{"compound": "a-ZrO2", "system": "reaction Zr-O + NH3 → Zr-NH2 + H-O of one molecule with one Zr-O bond, product side, one reacting bond of 2.03 Å picked for a low-energy TS, attacked Zr centre bearing 7 O, departing O bearing 3 Zr at 106° and 110° to the reacting bond", "method": "r2SCAN+rVV10", "remark": "a learned potential made the glass; other bonds change too; the attacked bond doesn't fully break", "distance between the attacked Zr and the leaving O [Å]": 2.21, "distance between the attacked Zr and the N of the molecule [Å]": 2.31, "distance d(N–H) between the molecule's N and the H being transferred [Å]": 2.23, "distance between the leaving O and the transferred H [Å]": 0.97}